Calculated properties

| Formula | Space group | System | Functional | Result |
|---|---|---|---|---|
| Ba2 Lu1 O6 W1 | C2/m, #12 | - | AM05 | density of states N(E) averaged over approximately E_F ± 0.2 eV 0.285 states/eV per atom |
| La2Fe2Al2C | C2/m | - | DFT (PBEsol) | density of states N(E) averaged over approximately E_F ± 0.2 eV 0.742 states/eV per atom; G_VRH 32.52 GPa; isotropic Young's modulus in the Voigt–Reuss–Hill (VRH) scheme 85.35 GPa; isotropic Poisson ratio (VRH) 0.312; v_L (polycrystal) 4.471 km/s; transverse acoustic velocity v_T in polycrystalline form 2.335 km/s |
| dicobalt nitride | Pnnm, #58 | +0.8% (001) biaxial strain | r2SCAN+rVV10 | density of states N(E) averaged over approximately E_F ± 0.2 eV 0.789 states/eV per atom; strain energy per atom 1.452 meV/atom; avg. in-plane stress (+ = tension) 3.324 GPa |
| S2 Sc3 | R-3m, #166 | uniaxial [0001] strain of -1.2% | hybrid DFT (HSE06) | density of states N(E) averaged over approximately E_F ± 0.2 eV 0.583 states/eV per atom |
| Al3 Cu1 Ni1 Pt1 | P3m1, #156 | uniaxial [1-100] strain of +2.4% | vdW-DF-C09 | density of states N(E) averaged over approximately E_F ± 0.2 eV 0.255 states/eV per atom; uniaxial stress (+ tensile, − compressive) 3.067 GPa |
| N3 Ta2 V1 | R32, #155 | at the lattice parameters of VW2N3 | DFT (PBEsol) | density of states N(E) averaged over approximately E_F ± 0.2 eV 0.058 states/eV per atom |
| Ga1 Ni1 Zn1 | Amm2, #38 | - | DFT (LDA) | density of states N(E) averaged over approximately E_F ± 0.2 eV 0.391 states/eV per atom |
| C1 Hf3 O2 | Immm, #71 | +1% (001) biaxial strain | mBEEF | density of states N(E) averaged over approximately E_F ± 0.2 eV 0.301 states/eV per atom |
| W2CrSi2C5 | P3m1 | - | DFT (r2SCAN) | density of states N(E) averaged over approximately E_F ± 0.2 eV 0.309 states/eV per atom; degree of spin polarisation around E_F -20.37 %; maximum atom-resolved spin moment 1.699 μ_B |
| Cu3AlS4 | I-42m | +0.75% uniaxial strain along [001] | DFT (r2SCAN) | density of states N(E) averaged over approximately E_F ± 0.2 eV 0.694 states/eV per atom; strain energy per atom 0.132 meV/atom; uniaxial stress (+ tensile, − compressive) 0.397 GPa |
| Ga2 Pt2 Rh1 | P-3m1, #164 | - | r2SCAN+SOC | density of states N(E) averaged over approximately E_F ± 0.2 eV 0.211 states/eV per atom |
| Hf1 Sc1 Zr3 | Cm, #8 | +2.4% (001) biaxial strain, out-of-plane dimension fixed | DFT (PBEsol) | density of states N(E) averaged over approximately E_F ± 0.2 eV 1.519 states/eV per atom; strain energy per atom 15.88 meV/atom; avg. in-plane stress (+ = tension) 4.462 GPa |
| Co4 Mo1 Ta1 | F-43m, #216 | - | DFT (PBEsol) | density of states N(E) averaged over approximately E_F ± 0.2 eV 1.707 states/eV per atom; G_VRH 126.5 GPa; isotropic Young's modulus in the Voigt–Reuss–Hill (VRH) scheme 330.9 GPa; elastic stiffness constant C11 435.2 GPa; elastic stiffness constant C12 212.8 GPa; elastic stiffness constant C44 137.9 GPa |
| Sn2 Te6 Zr1 | P-31m, #162 | - | DFT (LDA) | density of states N(E) averaged over approximately E_F ± 0.2 eV 0.821 states/eV per atom |
| scandium digermanide | Cmcm, #63 | +3.6% uniaxial deformation along [001], cell otherwise fixed | DFT (LDA) | density of states N(E) averaged over approximately E_F ± 0.2 eV 0.377 states/eV per atom; strain energy per atom 13.28 meV/atom; uniaxial stress (+ tensile, − compressive) 6.590 GPa |
| Al1 Mo1 Ti2 | P4/mmm, #123 | - | hybrid DFT (HSE06) | density of states N(E) averaged over approximately E_F ± 0.2 eV 0.423 states/eV per atom; mean carrier speed at the Fermi energy 4.873 10⁵ m/s; G_VRH 59.92 GPa; isotropic Young's modulus in the Voigt–Reuss–Hill (VRH) scheme 158.4 GPa; elastic stiffness constant C11 259.2 GPa; elastic stiffness constant C12 109.8 GPa |
| C1 Ru1 Ti1 | Pmn2_1, #31 | - | r2SCAN+SOC | density of states N(E) averaged over approximately E_F ± 0.2 eV 0.433 states/eV per atom |
| Bi2 P2 Ti1 Zr3 | P3m1, #156 | - | DFT (r2SCAN) | density of states N(E) averaged over approximately E_F ± 0.2 eV 0.308 states/eV per atom |
| As1 Mn1 O1 Sc1 | P4/nmm, #129 | +0.5% (001) biaxial strain | DFT (PBEsol) | density of states N(E) averaged over approximately E_F ± 0.2 eV 0.354 states/eV per atom; degree of spin polarisation around E_F -38.58 %; maximum atom-resolved spin moment 1.685 μ_B; strain energy per atom 0.520 meV/atom; avg. in-plane stress (+ = tension) 1.005 GPa |
| PdZn3N | Pm-3m | - | DFT (LDA) | density of states N(E) averaged over approximately E_F ± 0.2 eV 0.363 states/eV per atom |
| Te1 Zr3 | Pm-3n, #223 | - | SCAN | density of states N(E) averaged over approximately E_F ± 0.2 eV 1.207 states/eV per atom |
| Ag2 Mg1 Y1 | Fm-3m, #225 | - | vdW-DF-cx | density of states N(E) averaged over approximately E_F ± 0.2 eV 0.772 states/eV per atom; mean carrier speed at the Fermi energy 4.842 10⁵ m/s |
| Y6LuScO2 | Fm-3m | - | DFT (r2SCAN) | density of states N(E) averaged over approximately E_F ± 0.2 eV 1.239 states/eV per atom |
| TiZrTaSe6 | P3m1 | +1.5% biaxial strain in the (0001) plane | rVV10 | density of states N(E) averaged over approximately E_F ± 0.2 eV 0.444 states/eV per atom; strain energy per atom 4.049 meV/atom; avg. in-plane stress (+ = tension) 1.736 GPa |